According to r²SCAN + Boltzmann transport with a constant mean free path, NaCl-type scandium phosphide (r2SCAN-relaxed structure) (remark: not checked against measurements) has a transverse orbital magnetoresistance Δρ/ρ (averaged over three axes, with field times mean free path at 100 T nm) of 1.3 %, a transverse orbital magnetoresistance Δρ/ρ (averaged over three axes, with field times mean free path at 1000 T nm) of 72 %, a longitudinal orbital magnetoresistance Δρ/ρ (averaged over three axes, with field times mean free path at 100 T nm) of 0.092 % and a longitudinal orbital magnetoresistance Δρ/ρ (averaged over three axes, with field times mean free path at 1000 T nm) of 1.5 %.

At the LAK + Boltzmann transport with a constant mean free path level, MgIn3 (Pm-3m) (r2SCAN structure) (remark: not checked against measurements) shows a transverse orbital magnetoresistance Δρ/ρ (averaged over three axes, with field times mean free path at 100 T nm) of 1.6 %, a transverse orbital magnetoresistance Δρ/ρ (averaged over three axes, with field times mean free path at 1000 T nm) of 42 %, a longitudinal orbital magnetoresistance Δρ/ρ (averaged over three axes, with field times mean free path at 100 T nm) of 0.83 % and a longitudinal orbital magnetoresistance Δρ/ρ (averaged over three axes, with field times mean free path at 1000 T nm) of 15 %.

According to r²SCAN + SOC + Boltzmann transport with a constant mean free path, YZnAl (P6<sub>3</sub>/mmc) (r2SCAN-relaxed structure) (remark: not checked against measurements) has a transverse orbital magnetoresistance Δρ/ρ (averaged over three axes, with field times mean free path at 100 T nm) of 3.3 %, a transverse orbital magnetoresistance Δρ/ρ (averaged over three axes, with field times mean free path at 1000 T nm) of 68 %, a longitudinal orbital magnetoresistance Δρ/ρ (averaged over three axes, with field times mean free path at 100 T nm) of 1.3 % and a longitudinal orbital magnetoresistance Δρ/ρ (averaged over three axes, with field times mean free path at 1000 T nm) of 23 %.

According to LAK + Boltzmann transport with a constant mean free path, NiRhP (P-62m) (r2SCAN structure) (remark: not checked against measurements) has a transverse orbital magnetoresistance Δρ/ρ (averaged over three axes, with field times mean free path at 100 T nm) of 0.96 %, a transverse orbital magnetoresistance Δρ/ρ (averaged over three axes, with field times mean free path at 1000 T nm) of 43 %, a longitudinal orbital magnetoresistance Δρ/ρ (averaged over three axes, with field times mean free path at 100 T nm) of 0.19 % and a longitudinal orbital magnetoresistance Δρ/ρ (averaged over three axes, with field times mean free path at 1000 T nm) of 4.6 %.

According to r²SCAN + SOC + Boltzmann transport with a constant mean free path, Ti<sub>2</sub>InN (P6<sub>3</sub>/mmc) (r2SCAN-relaxed structure) (remark: not checked against measurements) has a transverse orbital magnetoresistance Δρ/ρ (averaged over three axes, with field times mean free path at 100 T nm) of 2.3 %, a transverse orbital magnetoresistance Δρ/ρ (averaged over three axes, with field times mean free path at 1000 T nm) of 54 %, a longitudinal orbital magnetoresistance Δρ/ρ (averaged over three axes, with field times mean free path at 100 T nm) of 0.39 % and a longitudinal orbital magnetoresistance Δρ/ρ (averaged over three axes, with field times mean free path at 1000 T nm) of 6.7 %.

At the r²SCAN + SOC + Boltzmann transport with a constant mean free path level, TaNi<sub>2</sub>Te<sub>3</sub> (P2<sub>1</sub>/m) (crystal structure from r2SCAN, cell edges b, a, c in order of increasing length) (remark: not checked against measurements; without dispersion, so weakly bound layers or chains may lie too far apart) shows a transverse orbital magnetoresistance Δρ/ρ (averaged over three axes, with field times mean free path at 100 T nm) of 2.7 %, a transverse orbital magnetoresistance Δρ/ρ (averaged over three axes, with field times mean free path at 1000 T nm) of 74 %, a longitudinal orbital magnetoresistance Δρ/ρ (averaged over three axes, with field times mean free path at 100 T nm) of 2.2 % and a longitudinal orbital magnetoresistance Δρ/ρ (averaged over three axes, with field times mean free path at 1000 T nm) of 49 %.

At the LAK + Boltzmann transport with a constant mean free path level, La<sub>3</sub>Pd<sub>4</sub>Ge<sub>4</sub> (Immm) (r2SCAN-relaxed structure, a < b < c) (remark: not checked against measurements) shows a transverse orbital magnetoresistance Δρ/ρ (averaged over three axes, with field times mean free path at 100 T nm) of 2.9 %, a transverse orbital magnetoresistance Δρ/ρ (averaged over three axes, with field times mean free path at 1000 T nm) of 68 %, a longitudinal orbital magnetoresistance Δρ/ρ (averaged over three axes, with field times mean free path at 100 T nm) of 1.0 % and a longitudinal orbital magnetoresistance Δρ/ρ (averaged over three axes, with field times mean free path at 1000 T nm) of 15 %.

At the LAK + Boltzmann transport with a constant mean free path level, CaAuBi (F-43m) (r2SCAN structure) (remark: not checked against measurements; without dispersion, so weakly bound layers or chains may lie too far apart) shows a transverse orbital magnetoresistance Δρ/ρ (averaged over three axes, with field times mean free path at 100 T nm) of 6.5 %, a transverse orbital magnetoresistance Δρ/ρ (averaged over three axes, with field times mean free path at 1000 T nm) of 310 %, a longitudinal orbital magnetoresistance Δρ/ρ (averaged over three axes, with field times mean free path at 100 T nm) of 6.4 % and a longitudinal orbital magnetoresistance Δρ/ρ (averaged over three axes, with field times mean free path at 1000 T nm) of 130 %.

According to LAK + Boltzmann transport with a constant mean free path, C15 LaIr<sub>2</sub> (r2SCAN-relaxed structure) (remark: not checked against measurements) has a transverse orbital magnetoresistance Δρ/ρ (averaged over three axes, with field times mean free path at 100 T nm) of 2.8 %, a transverse orbital magnetoresistance Δρ/ρ (averaged over three axes, with field times mean free path at 1000 T nm) of 62 %, a longitudinal orbital magnetoresistance Δρ/ρ (averaged over three axes, with field times mean free path at 100 T nm) of 0.79 % and a longitudinal orbital magnetoresistance Δρ/ρ (averaged over three axes, with field times mean free path at 1000 T nm) of 11 %.

At the LAK + Boltzmann transport with a constant mean free path level, BaZn<sub>2</sub> (C2/c) (r2SCAN-optimized geometry, lattice parameters a > b > c) (remark: not checked against measurements; in the main functional it relaxed into a higher symmetry) shows a transverse orbital magnetoresistance Δρ/ρ (averaged over three axes, with field times mean free path at 100 T nm) of 3.7 %, a transverse orbital magnetoresistance Δρ/ρ (averaged over three axes, with field times mean free path at 1000 T nm) of 84 %, a longitudinal orbital magnetoresistance Δρ/ρ (averaged over three axes, with field times mean free path at 100 T nm) of 1.9 % and a longitudinal orbital magnetoresistance Δρ/ρ (averaged over three axes, with field times mean free path at 1000 T nm) of 25 %.

According to HSE06 + Boltzmann transport with a constant mean free path, rock-salt YSb (Fm-3m) (r2SCAN structure) (remark: not checked against measurements; without dispersion, so weakly bound layers or chains may lie too far apart) has a transverse orbital magnetoresistance Δρ/ρ (averaged over three axes, with field times mean free path at 100 T nm) of 2.0 %, a transverse orbital magnetoresistance Δρ/ρ (averaged over three axes, with field times mean free path at 1000 T nm) of 110 %, a longitudinal orbital magnetoresistance Δρ/ρ (averaged over three axes, with field times mean free path at 100 T nm) of 0.13 % and a longitudinal orbital magnetoresistance Δρ/ρ (averaged over three axes, with field times mean free path at 1000 T nm) of 1.6 %.

According to LAK + Boltzmann transport with a constant mean free path, Cu<sub>2</sub>ZrIn (Fm-3m) (r2SCAN-relaxed structure) (remark: not checked against measurements) has a transverse orbital magnetoresistance Δρ/ρ (averaged over three axes, with field times mean free path at 100 T nm) of 0.19 %, a transverse orbital magnetoresistance Δρ/ρ (averaged over three axes, with field times mean free path at 1000 T nm) of 11 %, a longitudinal orbital magnetoresistance Δρ/ρ (averaged over three axes, with field times mean free path at 100 T nm) of 0.27 % and a longitudinal orbital magnetoresistance Δρ/ρ (averaged over three axes, with field times mean free path at 1000 T nm) of 14 %.

According to LAK + Boltzmann transport with a constant mean free path, FeSi-type RhSn (r2SCAN-relaxed structure) (remark: not checked against measurements) has a transverse orbital magnetoresistance Δρ/ρ (averaged over three axes, with field times mean free path at 100 T nm) of 2.3 %, a transverse orbital magnetoresistance Δρ/ρ (averaged over three axes, with field times mean free path at 1000 T nm) of 110 %, a longitudinal orbital magnetoresistance Δρ/ρ (averaged over three axes, with field times mean free path at 100 T nm) of 0.51 % and a longitudinal orbital magnetoresistance Δρ/ρ (averaged over three axes, with field times mean free path at 1000 T nm) of 11 %.

At the HSE06 + Boltzmann transport with a constant mean free path level, Ru<sub>2</sub>Si (Pnma) (crystal structure from r2SCAN, cell edges b, a, c in order of increasing length) (remark: not checked against measurements) shows a transverse orbital magnetoresistance Δρ/ρ (averaged over three axes, with field times mean free path at 100 T nm) of 1.4 %, a transverse orbital magnetoresistance Δρ/ρ (averaged over three axes, with field times mean free path at 1000 T nm) of 34 %, a longitudinal orbital magnetoresistance Δρ/ρ (averaged over three axes, with field times mean free path at 100 T nm) of 0.49 % and a longitudinal orbital magnetoresistance Δρ/ρ (averaged over three axes, with field times mean free path at 1000 T nm) of 15 %.

At the r²SCAN + Boltzmann transport with a constant mean free path level, Ta2Be (I4/mcm) (r2SCAN structure) (remark: not checked against measurements) shows a transverse orbital magnetoresistance Δρ/ρ (averaged over three axes, with field times mean free path at 100 T nm) of 1.8 %, a transverse orbital magnetoresistance Δρ/ρ (averaged over three axes, with field times mean free path at 1000 T nm) of 58 %, a longitudinal orbital magnetoresistance Δρ/ρ (averaged over three axes, with field times mean free path at 100 T nm) of 0.72 % and a longitudinal orbital magnetoresistance Δρ/ρ (averaged over three axes, with field times mean free path at 1000 T nm) of 14 %.

At the r²SCAN + Boltzmann transport with a constant mean free path level, LiRuGa<sub>2</sub> (Fm-3m) (r2SCAN-relaxed structure) (remark: not checked against measurements) shows a transverse orbital magnetoresistance Δρ/ρ (averaged over three axes, with field times mean free path at 100 T nm) of 0.41 %, a transverse orbital magnetoresistance Δρ/ρ (averaged over three axes, with field times mean free path at 1000 T nm) of 16 %, a longitudinal orbital magnetoresistance Δρ/ρ (averaged over three axes, with field times mean free path at 100 T nm) of 0.21 % and a longitudinal orbital magnetoresistance Δρ/ρ (averaged over three axes, with field times mean free path at 1000 T nm) of 7.5 %.